compound & symmetry & case & theory & remark & result \\
\hline
the reaction N(CH3)2* + NH3* → HN(CH3)2* + NH2* on Mo(111) & - & - & optB88-vdW//rev-vdW-DF2 & not checked against measurements & surface reaction energy ΔE, each adsorbate in its own cell -0.11 eV \\
non-crystalline HfO2 with 6.7 F atoms per square nanometre & - & etch step *HfF5 + *O + HF(g) + HF(g) → *HfF5-F + *O-H + HF(g) (HF splitting its H-F bond over HfF5 and O, with a second HF as the proton's relay), at a site where one Hf atom starts bonded to F at 1.89, F at 2.06, F at 2.09, F at 2.15, F at 2.16, O at 1.96 Å, 1.19 nm² cell & r2SCAN+rVV10 & one patch of a glass that a learned potential made; one site of one small amorphous model; the surface is metastable, as it has a lower form & length of the newly formed Hf-F bond in the product 1.93 angstrom; length of the newly formed O-H bond in the product 0.97 angstrom \\
PtHfSi & Pnma & r2SCAN structure, axes b < a < c & DFT-r2SCAN & its Fermi surface is small, so slight doping could change this greatly & average carrier speed at the Fermi level 3.71 ×10⁵ m/s \\
cubic Sc2O3 & Ia-3 & H interstitial complexed with a H interstitial, in its lowest form at each charge & DD-r2SCAN & the pair may not be bound; not checked against measurements & lowest eigenvalue of the elastic dipole tensor in charge state +2, with the Fermi level at the VBM (positive for lattice expansion) 4.4 eV; intermediate principal value of the elastic dipole tensor (positive = expansive) for charge state +2, Fermi level at the VBM 6.0 eV; largest elastic dipole eigenvalue at charge +2, Fermi energy at the valence-band maximum (positive if the lattice expands) 9.0 eV \\
α-cristobalite SiO2(101) with 4.9 single silanols per nm² & - & band of the rock of SiH2 bonded to two O (mixed with the bend of OH bonded to Si; one mode per cell) at the reacting site after the step O-SiH3* + H2O → O-SiH2(OH)* + H2 (earlier: SiH3(NiPr2) binds at O-H and loses NiPr2 as HNiPr2), 1.6 nm² cell & r2SCAN+rVV10 & the product may have lower forms & contribution of the assigned motion to the band 54 % \\
Ni3Al & Pm-3m & interstitial Cl, most stable site, Cl next to 6 Ni & DFT-r2SCAN & run without spin, though r2SCAN would give the crystal moments; rough, from a coarse k-mesh & relaxation volume 21.9 Å3 \\
bare Ru(0001) & - & reaction [C4H9S]* + AlMe2(OiPr) → Me* + [C4H9S]AlMe(OiPr)* (AlMe2(OiPr) = isopropoxodimethylaluminium) at a full inhibitor layer of butanethiol (bound by BuSH → C4H9S* + ½ H2; 5.7 per nm²), less one molecule per cell,, 1.57 nm² cell & rev-vdW-DF2//r2SCAN+rVV10 & not checked against measurements; the separated products may be too high & ΔE_rxn (separated reactants → separated products) 1.08 eV \\
low-density amorphous InGaZnO4 (4.75 g/cm³) & - & O atom (bonded to 3 In and 1 Ga; 3.59 Å from the defect) at interstitial H (charge -1; as a hydroxyl; nearest metals In at 2.7 Å, In at 2.8 Å, In at 2.8 Å, Ga at 2.8 Å and Ga at 2.9 Å) & DFT-r2SCAN & such values missed their lab check; a learned potential made the glass; it may ionize in a larger cell; metals trap two of the electrons, and in HSE06 such forms are almost never as stable as charge +1; includes a lasting rearrangement of the glass; the sign means little, as η is near 1 & C_Q(¹⁷O) 0.82 MHz; electric-field-gradient (EFG) asymmetry η 0.93 \\
bare alpha-Al2O3 (0001) & - & C atom (bonded to 3 H and C; one of 4 alike) of intact adsorbed Si(OEt)4, coverage 0.73 per nm² & r2SCAN ΔSCF on r2SCAN+rVV10 geometries & not checked against measurements & core-level C 1s binding-energy shift (relative to C bonded to 3 H and C in gaseous Si(OEt)4) 0.67 eV; initial-state part of the C 1s shift (relative to C bonded to 3 H and C in gaseous Si(OEt)4) 1.15 eV; final-state (screening) part of the C 1s shift (relative to C bonded to 3 H and C in gaseous Si(OEt)4) -0.48 eV \\
H/Si(100)-(2×1) at one H per dimer atom & - & reaction Si-H* + TiBr4 → Si-Br* + TiHBr3, 1.18 nm² cell, gas at 10 Pa & transition-state theory on optB88-vdW//r2SCAN+rVV10 & r2SCAN+rVV10 missed its lab check on sticking probabilities & log10 of the site-normalized net reaction rate in s⁻¹ at 150 °C, with competing channels neglected -7.8; log10 of the site-normalized net reaction rate in s⁻¹ at 250 °C, with competing channels neglected -6.5; log10 of the site-normalized net reaction rate in s⁻¹ at 350 °C, with competing channels neglected -5.5; log10 of the site-normalized net reaction rate in s⁻¹ at 450 °C, with competing channels neglected -4.8 \\
gas-phase reaction WCl5 + Si(CH3)(OSiH3)3 → W(CH3)Cl4 + SiCl(OSiH3)3 & - & second reactant: a molecular model of a methyl; surface modeled: a low-k organosilicate & ωB97X-D3(BJ) & - & W–Cl bond distance (reacting bond, first reactant) 2.30 angstrom; Mayer bond order of the first reactant's reacting tungsten–chlorine bond 1.10; Hirshfeld atomic charge on tungsten in reactant 1 0.51 e; d(Si–C) of the reacting bond in the second reactant 1.84 angstrom; MBO of the reacting Si–C bond in reactant 2 1.22; q_Hirshfeld(Si) at the reaction site in reactant 2 0.57 e \\
Ni2Si & Pnma & suspended (001)-oriented film, 0.35 nm in thickness,, 6 atomic layers, both faces Ni-terminated and cut 0.64 Å above the next Si layer, 300 K, current along [010] & RPBE on rescaled r2SCAN geometries & not checked against measurements & width-normalized ballistic conductance 5.48 G₀/nm; conductance per unit cross-section in the ballistic limit 1.19 ×10¹⁵ S/m²; ratio of ballistic conductance per cross-sectional area to that of the bulk 1.84; fraction of bulk conductivity at the same constant scattering time 2.33 \\
single gallium atom substituted into the niobium lattice 4.6 Å beneath the (110) face & - & - & rev-vdW-DF2 & - & perpendicular height of gallium measured from the outermost atoms of the clean surface -4.57 angstrom; Ga displacement from the ideal lattice site 0.01 angstrom; minimum Ga–Nb interatomic distance 2.85 angstrom; Bader charge of the gallium atom -0.69 e; largest host-lattice atomic displacement u_max 0.06 angstrom \\
amorphous In-Ga-Zn-O (In:Ga:Zn = 1:3:2) & - & O atom (bonded to 1 In, 1 Ga and 1 Zn; 3.49 Å from the defect) at interstitial H (charge -1; as a hydroxyl; nearest metals Ga at 2.4 Å, Zn at 2.5 Å, Zn at 2.5 Å, Zn at 2.7 Å and Ga at 2.7 Å) & LAK on r2SCAN geometries & such values missed their lab check; a learned potential made the glass; metals trap two of the electrons, and in HSE06 such forms are almost never as stable as charge +1; includes a lasting rearrangement of the glass & C_Q(¹⁷O) 2.63 MHz \\
reaction Mo(N(CH3)2)4* → Mo(CH3NCH2)(N(CH3)2)3* + H* on Mo/N-terminated β-Mo2N(001) & - & - & rev-vdW-DF2 & this method missed its lab check & activation energy from the adsorbed reactant 0.60 eV; transition-state energy relative to the gas-phase reactant -3.42 eV \\
clean (0001) surface of cobalt & - & inhibitor layer of aniline (bound by aniline → C6H6N* + ½ H2), 1.47 nm² cell & r2SCAN+rVV10 & this method missed its lab check on layers' densities and losses & reaction energy per added molecule from 0 to 0.7 per nm² -1.77 eV; reaction energy per added molecule from 0.7 to 1.4 per nm² -1.23 eV; reaction energy per added molecule from 1.4 to 2 per nm² -0.99 eV; reaction energy per added molecule from 2 to 2.7 per nm² -0.43 eV \\